DFT results

harmonic transition-state theory on RPBE//rev-vdW-DF2 predicts that the reaction AlCpI* → AlI* + (Cp)* on Al/Cu-terminated η2-CuAl(001) (axes b < c < a) (remark: an adsorbate has partly split; the saddle has no imaginary mode on a rigid slab) has a log10 of the forward rate constant in s⁻¹ at 200 °C of 4.3, a log10 of the forward rate constant in s⁻¹ at 300 °C of 5.4 and a log10 of the forward rate constant in s⁻¹ at 400 °C of 6.1.